adsorbate-free W(110), surface W atom (bonded to 10 W, and to C and Mo of the adsorbate; level with the adsorbate-free surface's top heavy atom; one of 2 alike) beside the adsorbed product of the step Mo(CO)6 → Mo(CO)5* + CO*, coverage = 0.88/nm2 by r2SCAN+rVV10 (remark: the product may have lower forms) => shortest W-W bond distance 2.69 Å, largest bond length d(W–W) 3.29 Å, r(W_surf–C_ads) 2.32 Å, r(W_surf–Mo_ads) 2.81 Å